Simulation summary

compound  symmetry  system  method  result  expt.
SrTh₂Te₅  P2₁/c  temperature: 300  r2SCAN+rVV10  lattice thermal conductivity in its best direction at 300 K by the Boltzmann equation in r2SCAN 0.94 W/(m K); mean lattice thermal conductivity with one isotope of each element at 300 K by the Boltzmann equation in r2SCAN 0.80 W/(m K); share of the heat-carrying phonons' scattering that is by four-phonon collisions at 300 K by the Boltzmann equation in r2SCAN 8.0 %; free path beyond which half of the heat is carried at 300 K by the Boltzmann equation in r2SCAN 27.8 nm; lattice thermal conductivity along a at 300 K by the Boltzmann equation in r2SCAN 0.68 W/(m K); lattice thermal conductivity along b at 300 K by the Boltzmann equation in r2SCAN 0.94 W/(m K)  -
YInSe₃  Pnma  -  r2SCAN+rVV10  formation energy -1.36 eV/atom  -
La₃Mn₄Sn₄  Immm  u: 6.0, double counting: following, bands: r2scan, kelvin: 600  r2SCAN+DMFT at 600 K with U = 6 eV, paramagnetic, with an assumed rate for phonons  paramagnet's resistivity at 600 K by DMFT 239 μΩ cm; paramagnet's Seebeck coefficient at 600 K by DMFT 5.8 μV/K  -
V₅SiB₂ T2 phase  -  wavelength: 430, thickness: 10  r²SCAN  least plasma energy over polarisations 2.93 eV; ratio of the second-greatest to the greatest of the three principal plasma energies 0.90; reflectance at 430 nm 50 %; plasmonic quality −ε1/ε2 at 430 nm 0.00; lightness L* 77; redness a* 3  -
Sb₂AsSe₂  C2/m  -  r2SCAN+D4  formation energy -0.20 eV/atom  -
Tm3Al5O12  Ia-3d  -  HSE06+D3, of the electrons alone, at long wavelengths  birefringence 0.000; refractive index 1.812  refractive index 1.855 (garnet, at 589 nm)
Sc₅MgIn₂  Amm2  -  r²SCAN  shear modulus 35 GPa; Young's modulus 90 GPa  -
RbPO₂F₂ (rubidium difluorophosphate)  Pnma  (100) surface plane  GGA-PBEsol  surface energy 0.14 J/m2  -